First-principles data

| crystal | space group | case | method | remark | result |
|---|---|---|---|---|---|
| ordered Hf$_{0.125}$Zr$_{0.875}$N | No. 139 | - | DFT (PBE) | - | DOS within ~0.4 eV of E$_{F}$ 0.324 states/eV per atom |
| CoPd(100) surface | No. 59 | 4.0 Å thin film | PET-OMat-S (machine-learned potential) | - | surface energy γ 1.81 J m-2 |
| ordered MgSiAs$_{1.5}$P$_{0.5}$ | No. 5 | - | DFT (PBEsol) | - | conduction-band effective mass 0.34 m0 |
| diphosphorus trisulfide | No. 2 | 2D sheet, 1L | DFT (LDA) | - | calculated direct gap E$_{g}$,dir 2.126 eV |
| ordered W$_{0.25}$Mo$_{0.75}$Se$_{0.75}$S$_{0.75}$Te$_{0.5}$ | No. 6 | neutral Te vacancy (VTe) (next to 1 Mo and 2 W), 24-atom host supercell, chemical potentials taken from the elemental phases | optB88-vdW | doubtful: it includes the strain energy of another functional's geometry | E$_{form}$ 1.61 eV |
| Cu$_{3}$TaS$_{2}$Te$_{2}$ | No. 35 | - | PET-OMat-S (machine-learned potential) | - | formation energy per atom -0.45 eV/atom |
| CoNi4Si10 | Immm | Zn substituting for Ni (site 2 of 2), 1 in 8 | DFT (PBE) | - | DOS within ~0.4 eV of E$_{F}$ 0.283 states/eV per atom |
| delafossite PtCoO$_{2}$(11$\bar{2}$0) surface | - | 5.6 Å thin film | PBE+U | - | electron work function 4.97 eV |
| ordered Zr$_{0.5}$Ti$_{0.5}$Si(100) surface | No. 31 | 3.7 Å thin film | DFT (PBE) | - | electron work function 4.02 eV |
| corundum-type indium oxide | - | Ge-for-In substitution (GeIn), 1 in every 16 substituted | DFT (r2SCAN) | - | unit cell dimension a 5.491 Å; c-axis length 14.52 Å; mean distance between the dopant and its 6 nearest neighbours 1.967 Å; atomic volume change ΔΩ/Ω$_{0}$ -0.921 % |
| In$_{2}$TaVO$_{8}$ | No. 38 | - | revPBE | - | formation energy per atom -2.12 eV/atom |
| ordered In$_{0.5}$Ga$_{0.5}$N | No. 26 | - | DFT (PBEsol) | - | atomic volume 13.3 Å3/atom |